- Si(OH)3-NHSiH3 + H2O reaction in aqueous solution (Si–N cleavage, silicon nitride cluster model), 2 further explicit waters, in pure water, associative path: DLPNO-CCSD(T)/CBS//B3LYP-D4 plus ωB97M-V/SMD solvation (remark: this method missed its lab check; the change with temperature is unreliable; ωB97M-V's Si-N barriers are far below those from measured etch rates) log10 k (Eyring, per bond, k in s⁻¹, 80 °C, pure water) -4.1, log10 k (Eyring, per bond, k in s⁻¹, 160 °C, pure water) -2.8
- aqueous oxidation of the Si-H bond of SiH-H on an edge of a ten-atom cage cut from silicon and capped with H, as on a (100) face (a cluster model of silicon) by peracetic acid with HF, 3 further explicit waters, etchant at 1 mol/L, its parts already together, one-step oxidation: ωB97M-V/C-PCM//B3LYP-D4 (remark: this method missed its lab check; the change with temperature is unreliable) log10 of the Eyring rate constant per bond (s⁻¹) at 80 °C and 1 M preassociated etchant -9.9